{"formula": "interstitial H near the interface of HfO2 on In-terminated InP(001)", "case": "1.5 Å into the InP from interface 2, the lower cation-terminated (001) face of InP against HfO2, bonded to 1 P at charge +1, bonded to 1 P at charge -1", "xc": "DFT-HSE06", "remark": "one site in one model; one charge is only metastable; a charge may be bound only by the small cell; this method missed its lab check; includes rebonding", "defect level above the InP VBM for a change of charge from 0 to +1 with atoms frozen in the initial-state geometry [eV]": 1.26, "lattice relaxation energy following the vertical 0 → +1 transition [eV]": 0.58, "mass-weighted distortion ΔQ (+1/0) [amu^½ Å]": 5.1}